DFT results

rhombohedral Sn₅S₄Te in R-3m by PBEsol → atomic volume 25.0 Å^3/atom
Ca2ZnO2ClBr in I4mm by GAM → static relative permittivity 20.2